Simulation summary

Within PBE, rhombohedral NaLiTa2O6 (space group #146) is found to have a calculated density of 6.932 g/cm³, a nearest-neighbor distance averaged over all atoms of 2.001 Å, a lattice parameter a of 5.398 Å, a lattice parameter c of 13.89 Å and an average nearest-neighbor distance around Ta (CN = 3) of 1.932 Å.
Ga3AlAs2PSb (space group Pm) was studied in PBE, where its calculated density equals 4.571 g/cm³, its nearest-neighbor distance averaged over all atoms equals 2.466 Å, its lattice parameter a equals 7.099 Å, its lattice parameter b equals 4.103 Å, its lattice parameter c equals 13.65 Å and its β (conventional cell) equals 100.0 °.
Within PBEsol, NaLiGe2Ta2O10 (space group C2) is found to have a calculated density of 5.800 g/cm³, a nearest-neighbor distance averaged over all atoms of 1.854 Å, a lattice parameter a of 6.618 Å, a lattice parameter b of 8.978 Å, a lattice parameter c of 7.383 Å and a β (conventional cell) of 114.5 °.
monoclinic Na3LiC2O6 (space group #8) was studied in PBEsol, where its calculated density equals 2.364 g/cm³, its nearest-neighbor distance averaged over all atoms equals 1.615 Å, its lattice parameter a equals 9.218 Å, its lattice parameter b equals 5.108 Å, its lattice parameter c equals 5.952 Å and its β (conventional cell) equals 100.9 °.
monoclinic Ta3Nb3C2N4 (space group #8) was studied in PBE, where its calculated density equals 10.59 g/cm³, its nearest-neighbor distance averaged over all atoms equals 2.100 Å, its lattice parameter a equals 7.855 Å, its lattice parameter b equals 9.229 Å, its lattice parameter c equals 5.223 Å and its β (conventional cell) equals 131.7 °.
monoclinic In2Ga2Al2SbAs5 (space group #5) was studied in PBEsol, where its calculated density equals 4.987 g/cm³, its nearest-neighbor distance averaged over all atoms equals 2.513 Å, its lattice parameter a equals 5.884 Å, its lattice parameter b equals 17.69 Å, its lattice parameter c equals 5.883 Å and its β (conventional cell) equals 90.06 °.
Within PBE, rhombohedral ordered Sr0.5Ca0.5Br2 (space group #166) is found to have a calculated density of 3.801 g/cm³, a nearest-neighbor distance averaged over all atoms of 3.118 Å, a lattice parameter a of 5.186 Å, a lattice parameter c of 25.17 Å and an average nearest-neighbor distance around Br (CN = 4) of 3.167 Å.
Within PBEsol, monoclinic Ge2BiSbTeSe4 (space group #8) is found to have a calculated density of 6.285 g/cm³, a nearest-neighbor distance averaged over all atoms of 2.674 Å, a lattice parameter a of 12.85 Å, a lattice parameter b of 5.771 Å, a lattice parameter c of 9.110 Å and a β (conventional cell) of 134.0 °.
Within r2SCAN, monoclinic In4GaB3Al2Sb10 (space group #5) is found to have a calculated density of 5.502 g/cm³, a nearest-neighbor distance averaged over all atoms of 2.488 Å, a lattice parameter a of 6.069 Å, a lattice parameter b of 30.34 Å, a lattice parameter c of 6.010 Å and a β (conventional cell) of 90.06 °.
orthorhombic In2GaPAs2 (space group #44) was studied in PBE, where its calculated density equals 5.025 g/cm³, its nearest-neighbor distance averaged over all atoms equals 2.512 Å, its lattice parameter a equals 4.197 Å, its lattice parameter b equals 12.67 Å, its lattice parameter c equals 5.970 Å and its average nearest-neighbor distance around Ga (CN = 4) equals 2.475 Å.
Within r2SCAN, monoclinic PbGe2Si3C3Sn3 (space group #8) is found to have a calculated density of 5.759 g/cm³, a nearest-neighbor distance averaged over all atoms of 2.135 Å, a lattice parameter a of 17.66 Å, a lattice parameter b of 3.422 Å, a lattice parameter c of 8.241 Å and a β (conventional cell) of 106.2 °.
Within PBE+D3(BJ), monoclinic HfTiN2Br2 (space group #11) is found to have a calculated density of 5.831 g/cm³, a nearest-neighbor distance averaged over all atoms of 2.239 Å, a lattice parameter a of 8.028 Å, a lattice parameter b of 3.467 Å, a lattice parameter c of 9.356 Å and a β (conventional cell) of 115.0 °.
Within PBE, cubic ordered ZnTe0.75S0.25 (space group #215) is found to have a calculated density of 5.208 g/cm³, a nearest-neighbor distance averaged over all atoms of 2.515 Å, a lattice parameter a of 5.997 Å, an average nearest-neighbor distance around Te (CN = 4) of 2.657 Å and an average nearest-neighbor distance around S (CN = 4) of 2.430 Å.
monoclinic PtMo3Te5Se3 (space group #6) was studied in rVV10, where its calculated density equals 7.514 g/cm³, its nearest-neighbor distance averaged over all atoms equals 2.667 Å, its lattice parameter a equals 6.096 Å, its lattice parameter b equals 3.509 Å, its lattice parameter c equals 14.04 Å and its β (conventional cell) equals 92.11 °.
Within PBEsol, FeNiTlTeS (space group C2221) (remark: not the ground state) is found to have a calculated density of 7.838 g/cm³, a nearest-neighbor distance averaged over all atoms of 2.469 Å, a lattice parameter a of 5.451 Å, a lattice parameter b of 13.90 Å, a lattice parameter c of 5.352 Å and an average nearest-neighbor distance around S (CN = 4) of 2.183 Å.
Within r2SCAN+D3(BJ), triclinic AlGaB10N10As2 (space group #1) is found to have a calculated density of 2.769 g/cm³, a nearest-neighbor distance averaged over all atoms of 1.530 Å, a lattice parameter a of 5.033 Å, a lattice parameter b of 6.668 Å, a lattice parameter c of 9.097 Å and a mean Al NN distance of 1.815 Å.
HfTiGe2O8 (space group Immm) was studied in PBE, where its calculated density equals 6.402 g/cm³, its nearest-neighbor distance averaged over all atoms equals 1.948 Å, its lattice parameter a equals 5.986 Å, its lattice parameter b equals 6.527 Å, its lattice parameter c equals 6.633 Å and its average nearest-neighbor distance around Ti (CN = 6) equals 1.983 Å.
Within PBEsol, trigonal MgAlInTiN4 (space group #156) is found to have a calculated density of 4.666 g/cm³, a nearest-neighbor distance averaged over all atoms of 2.001 Å, a lattice parameter a of 3.412 Å, a lattice parameter c of 9.532 Å, an average nearest-neighbor distance around In (CN = 4) of 2.127 Å and an average nearest-neighbor distance around Al (CN = 4) of 1.991 Å.
monoclinic Ag10P2S8I3Cl (space group #8) was studied in PBE, where its calculated density equals 5.189 g/cm³, its nearest-neighbor distance averaged over all atoms equals 2.388 Å, its lattice parameter a equals 13.15 Å, its lattice parameter b equals 15.18 Å, its lattice parameter c equals 6.771 Å and its β (conventional cell) equals 120.8 °.
cubic ordered Na1.75Li0.25Se (space group #215) was studied in PBE, where its calculated density equals 2.599 g/cm³, its nearest-neighbor distance averaged over all atoms equals 2.899 Å, its lattice parameter a equals 6.761 Å, its average nearest-neighbor distance around Li (CN = 4) equals 2.841 Å and its average nearest-neighbor distance around Na (CN = 4) equals 2.941 Å.
Within PBE, Na2Li4MnCl8 (space group I4/mmm) is found to have a calculated density of 2.201 g/cm³, a nearest-neighbor distance averaged over all atoms of 2.621 Å, a lattice parameter a of 7.607 Å, a lattice parameter c of 10.75 Å, an average nearest-neighbor distance around Na (CN = 6) of 2.692 Å and an average nearest-neighbor distance around Li (CN = 6) of 2.691 Å.
Within PBEsol, In4AlGaP4As2 (space group C222) is found to have a calculated density of 4.702 g/cm³, a nearest-neighbor distance averaged over all atoms of 2.483 Å, a lattice parameter a of 5.794 Å, a lattice parameter b of 17.46 Å, a lattice parameter c of 5.794 Å and an average nearest-neighbor distance around Ga (CN = 4) of 2.405 Å.
Within r2SCAN, BaSrZrSnO6 (space group I-4) is found to have a calculated density of 6.255 g/cm³, a nearest-neighbor distance averaged over all atoms of 2.203 Å, a lattice parameter a of 5.821 Å, a lattice parameter c of 8.318 Å, an average nearest-neighbor distance around Sr (CN = 8) of 2.795 Å and an average nearest-neighbor distance around Ba (CN = 8) of 2.846 Å.
Within r2SCAN, W2TiSnS8 (space group C2/m) is found to have a calculated density of 5.252 g/cm³, a nearest-neighbor distance averaged over all atoms of 2.426 Å, a lattice parameter a of 11.80 Å, a lattice parameter b of 6.659 Å, a lattice parameter c of 7.465 Å and a β (conventional cell) of 121.5 °.
rhombohedral NaLiN2O6 (space group #148) was studied in PBEsol, where its calculated density equals 2.367 g/cm³, its nearest-neighbor distance averaged over all atoms equals 1.461 Å, its lattice parameter a equals 4.878 Å, its lattice parameter c equals 15.73 Å, its average nearest-neighbor distance around Na (CN = 6) equals 2.398 Å and its average nearest-neighbor distance around Li (CN = 6) equals 2.124 Å.
Si5Ge3 (space group P1) was studied in PBE, where its calculated density equals 3.795 g/cm³, its nearest-neighbor distance averaged over all atoms equals 2.383 Å, its lattice parameter a equals 5.879 Å, its lattice parameter b equals 5.879 Å, its lattice parameter c equals 5.879 Å and its average nearest-neighbor distance around Si (CN = 4) equals 2.415 Å.
Within PBEsol, cubic ordered AlSb0.75As0.25 (space group #215) is found to have a calculated density of 4.117 g/cm³, a nearest-neighbor distance averaged over all atoms of 2.567 Å, a lattice parameter a of 6.046 Å, an average nearest-neighbor distance around Sb (CN = 4) of 2.655 Å and an average nearest-neighbor distance around As (CN = 4) of 2.514 Å.
orthorhombic MnFeNiPt5 (space group #71) was studied in PBEsol, where its calculated density equals 17.07 g/cm³, its nearest-neighbor distance averaged over all atoms equals 2.694 Å, its lattice parameter a equals 5.425 Å, its lattice parameter b equals 5.426 Å, its lattice parameter c equals 7.568 Å and its average nearest-neighbor distance around Ni (CN = 12) equals 2.701 Å.
Within PBEsol, monoclinic Sc2InGaSi4O14 (space group #5) is found to have a calculated density of 4.062 g/cm³, a nearest-neighbor distance averaged over all atoms of 1.712 Å, a lattice parameter a of 10.17 Å, a lattice parameter b of 8.445 Å, a lattice parameter c of 6.457 Å and a β (conventional cell) of 115.8 °.
cubic ordered Sr0.75Ca0.25 (space group #221) was studied in PBE, where its calculated density equals 2.445 g/cm³, its nearest-neighbor distance averaged over all atoms equals 4.175 Å, its lattice parameter a equals 5.904 Å, its average nearest-neighbor distance around Ca (CN = 12) equals 4.175 Å and its average nearest-neighbor distance around Sr (CN = 12) equals 4.175 Å.
hexagonal Ti3Cr2MoN6 (space group #174) was studied in PBEsol, where its calculated density equals 6.135 g/cm³, its nearest-neighbor distance averaged over all atoms equals 1.973 Å, its lattice parameter a equals 4.959 Å, its lattice parameter c equals 5.434 Å, its average nearest-neighbor distance around Mo (CN = 6) equals 2.043 Å and its average nearest-neighbor distance around Cr (CN = 6) equals 2.047 Å.
trigonal CdPb2Hg3S3Se3 (space group #157) was studied in LDA, where its calculated density equals 7.009 g/cm³, its nearest-neighbor distance averaged over all atoms equals 2.574 Å, its lattice parameter a equals 7.642 Å, its lattice parameter c equals 6.847 Å, its average nearest-neighbor distance around Cd (CN = 4) equals 2.498 Å and its average nearest-neighbor distance around Pb (CN = 4) equals 2.802 Å.